DFT results

* bare Cu(100), ordered monolayer of the thiol C11H24OS (R-SH → RS* + ½ H2, R = 11-hydroxyundecyl), 5.26 molecules per nm², 2 per cell: rev-vdW-DF2 (remark: this kind of calculation missed its lab check; without the metal adatoms that real thiolates bind; such tilts were far too large) average tilt of the tails away from the perpendicular to the surface 27 deg